{"compound": "B20 CoSi", "method": "r2SCAN meta-GGA", "volume [Å³/atom]": 10.5}
{"compound": "rhombohedral AgPt", "space_group": "R-3m, rhombohedral", "method": "DFT (PBEsol)", "volume [Å³/atom]": 15.6}
{"compound": "orthorhombic CsI2Br", "space_group": "Pnma, orthorhombic", "method": "SevenNet-l3i5 (machine-learned potential)", "volume [Å³/atom]": 48.9}
{"compound": "tetragonal GaAg2Ti", "space_group": "P4/mmm, tetragonal", "method": "DFT (PBEsol)", "volume [Å³/atom]": 16.4}